First-principles data

* Rb4PtPd (R-3m): PBE conduction-band effective mass 0.43 mₑ
* Y<sub>2</sub>ScInN<sub>4</sub> (I-4m2): PBE conduction-band effective mass 0.32 mₑ